{"compound": "trigonal ordered In0.25Al0.75P", "space_group": "No. 156", "system": "(11-20) face, 5.9 Å thin film", "method": "DFT-PBE", "surface energy [J/m2]": 0.75}
{"compound": "rhombohedral GaBPAs", "space_group": "No. 160", "system": "point defect P_i⁰, 28-atom supercell, referenced to the pure elements", "method": "DFT (LDA)", "remark": "doubtful: it includes the strain energy of another functional's geometry", "defect formation energy [eV]": 1.11}